DFT results

tetragonal Zn₂SSe (I-42d); r2SCAN+D4; E_form -0.94 eV atom⁻¹
hexagonal Ag₄Pd₂GaAl (P-6m2); LAK (remark: doubtful: it includes the strain energy of another functional's geometry); E_form -0.10 eV atom⁻¹
InGa3TeSeS2 (Cm); PBEsol+D3(BJ); E_form -0.54 eV atom⁻¹
tetragonal LiBaTlSb₂ (I-4m2); LDA; E_form -0.62 eV atom⁻¹
hexagonal BaSiTeO₆ (P-6c2); vdW-DF2; E_form -2.23 eV atom⁻¹
orthorhombic AgSbSe₂ (Pnma); MACE-MPA-0+D3(BJ) (machine-learned potential); E_form -0.18 eV atom⁻¹; vs lab value: AgSbSe2 (Fm-3m): formation enthalpy -91 kJ/mol (298 K, EMF)
rhombohedral CaSc₂ZrO₆ (R-3); r2SCAN+rVV10; E_form -3.69 eV atom⁻¹
Zn2P (Fm-3m); r2SCAN+rVV10; E_form 0.10 eV atom⁻¹
cubic ZrS₂ (Fd-3m); LDA; E_form -1.69 eV atom⁻¹; vs lab value: ZrS2 (P-3m1): formation enthalpy -135.3 kcal/mol (298 K)
Ta4Ni5Ir3 (C2/m); MACE-MPA-0 (machine-learned potential); E_form -0.36 eV atom⁻¹
orthorhombic GaB₄P₄Sb (Imm2); r2SCAN; E_form -0.15 eV atom⁻¹
tetragonal LaScIn (P4/nmm); AM05 (remark: doubtful: it includes the strain energy of another functional's geometry); E_form -0.32 eV atom⁻¹
tetragonal KZnP (P4/nmm); PET-OMat-S (machine-learned potential); E_form -0.42 eV atom⁻¹
orthorhombic SrYAl₂ (Amm2); WC (remark: doubtful: it includes the strain energy of another functional's geometry); E_form -0.23 eV atom⁻¹
tetragonal NbTiC (P4/nmm); HSE06 (remark: doubtful: it includes the strain energy of another functional's geometry); E_form -0.60 eV atom⁻¹
monoclinic InGaAlSb₃ (Cc); LDA (remark: doubtful: it includes the strain energy of another functional's geometry); E_form -0.12 eV atom⁻¹